Calculated properties

An O atom (bonded to 4 In at 2.10 to 2.53 Å) in a-In2O3 (sample 6, generated by quenching, no defect introduced) was studied in LAK on r2SCAN geometries (remark: such values missed their lab check; a learned potential made the glass), where its ¹⁷O quadrupole coupling constant (C_Q) equals 1.25 MHz. Within RPBE//rev-vdW-DF2, Ir(100) with adsorbed HCO (remark: the same calculation in rev-vdW-DF2 missed its lab check) is found to have a formation energy referenced to gas-phase CH4, H2O and H2 of 1.52 eV. the sublimation 1/2 In2(mmp)2(Me)4(s) → InC7H17O2(g) (P21/c molecular crystal with 2 formula units in the primitive unit cell) was studied in r2SCAN-D4//rev-vdW-DF2 (remark: the same calculation in rev-vdW-DF2 missed its lab check on differences between like compounds), where its sublimation enthalpy ΔH_sub at 298 K equals 139.8 kJ/mol. Within r2SCAN+rVV10, the removal of one surface atom as GeO(g) on Si0.5Ge0.5(100) p(2×2) buckled-dimer surface with 19.6 O atoms nm⁻² adsorbed on the initially clean surface (in-plane supercell area: 1.23 nm2) (remark: not checked against measurements; a rebuilt layer, which a real surface needn't reach; an upper bound; one random arrangement of the alloy) is found to have a lowest-energy removal cost among the sites examined, any ligands taken off the surface of 3.88 eV. Si–N bond cleavage by F⁻ in the silicon nitride cluster model Si(NH2)2(OH)-NHSiH3 in aqueous solution (2 additional explicit water molecules, 1 M etchant, associative pathway, not the lowest path found) was studied in r2SCAN-D4/SMD//B3LYP-D4 (remark: this method missed its lab check; ωB97M-V's Si-N barriers are far below those from measured etch rates), where its maximum Gibbs energy rise from the reactants or any minimum to a later transition state at 25 °C equals 48.8 kJ/mol. substitutional Nb at a top-layer Al site of the Al/Ni-terminated NiAl(110) surface was studied in rev-vdW-DF2, where its Nb height above the topmost atoms of the clean surface equals 0.08 angstrom, its Δr(Nb) relative to the lattice site equals 0.08 angstrom, its Nb–Ni NN distance equals 2.53 angstrom, its Nb–Al NN distance equals 2.90 angstrom, its net Bader charge of Nb equals 0.89 e and its maximum displacement of the host atoms equals 0.09 angstrom. Within HSE06-D3(BJ)//r2SCAN+rVV10, the reaction WCl5 → WCl4* + Cl* (dissociative adsorption) on bare α-Al2O3(0001) (computational cell spanning 1.37 nm^2) is found to have a calculated thin-slab E_g including surface states prior to reaction of 6.16 eV, an energy of the slab's highest occupied state with respect to vacuum prior to reaction of -7.44 eV, an E_LUMO − E_vac of the slab before reaction of -1.28 eV, a calculated energy gap of the thin slab including surface states at the reaction's saddle point of 2.56 eV and a calculated gap between the highest occupied and lowest unoccupied levels of the thin slab bearing the adsorbed products (surface states included) of 2.06 eV. P42/nmc tetragonal Hf0.5Zr0.5O2 containing 6.25% aluminum and 6.25% phosphorus on the metal sites (relaxed lattice parameters and positions (zero stress), one Hf14Zr14Al2P2O64 SQS, no configurational averaging) was studied in DFT (LDA) (remark: the same calculation in r2SCAN+rVV10 missed its lab check; the tetragonal cell is distorted, and is tetragonal only on average), where its average low-frequency dielectric constant at constant strain equals 30.7, its lowest principal static dielectric constant at constant strain equals 19.7, its second-largest principal static permittivity at constant strain equals 30.9 and its largest principal static ε_r at constant strain equals 41.5. The reaction Si-OH + CH3OH → Si-OCH3 + H2O of one molecule with one Si-OH bond in amorphous SiO2 with one OH group per six Si atoms (Si36O75H6 model) (for a representative 1.61 Å bond between the Si under attack (bound to 4 O) and the leaving-group O (bound to 1 H and 1 Si, bond angle 127°)) was studied in r2SCAN+rVV10 (remark: this method missed its lab check on reaction energies; the glass is a bond-switching model), where its ΔG_rxn (25 °C, gas-phase byproduct, each gas at 1 bar) equals 0.25 eV, its ΔG_rxn (400 °C, gas-phase byproduct, each gas at 1 bar) equals 0.32 eV and its ΔG_rxn (900 °C, gas-phase byproduct, each gas at 1 bar) equals 0.42 eV. Within DFT-r2SCAN, the B-La pair (BSi–LaHf) in zircon-type HfSiO4 (charge -1, Cs symmetry, local vibrational mode: the highest of 2, in a phonon gap) is found to have a fraction of the mode's kinetic energy localized on the defect's B atom of 0.72, a fraction of the mode's kinetic energy on one O atom 1.49 Å from the defect B atom of 0.12, a fraction of the mode's kinetic energy on one O atom 1.48 Å from the defect B atom of 0.08, a KE(O)/KE(mode) for O at 1.46 Å from defect B (higher ratio of 2 such atoms) of 0.02, a fraction of the mode's kinetic energy on an O atom 1.46 Å from the defect's B (smaller fraction of 2 such atoms) of 0.02 and a tilt of the defect B atom's oscillation direction away from the c-axis of 80 degrees. Within ωB97M-V/SMD//B3LYP-D4, the wet-etch step in which HBr in water breaks the Al-N bond of the AlN cluster model Al(OH)2(H2O)-NHAl(OH)2(H2O) (with 3 extra waters treated explicitly, 1 mol L⁻¹ preassembled etchant, metal first coordinates the incoming group) (remark: this method missed its lab check; the metal has fewer neighbors than in many solids, so may react far more easily than its film; the metal may hold too few waters; ωB97M-V's barriers on metals are below measured ones; forms with a further bridge, which can be much lower, were left out) is found to have a maximum Gibbs energy rise from the reactants or any minimum to a later transition state at 25 °C of 78.0 kJ/mol and a lg(k/s⁻¹) per bond from Eyring theory at 25 °C and c(preassociated etchant) = 1 mol/L of -0.9. Within DD-PBE0 on HSE06 geometries, the Si-N pair (Si_Ga–N_i) in wurtzite GaN (charge +1, spin 1/2, about Cs symmetry, nucleus: Si with 4 N at 1.69 to 1.78 Å, part of the defect, 2.61 Å from the atom with the most spin) is found to have a net unpaired spin inside the atomic Voronoi polyhedron of 0.031 electrons.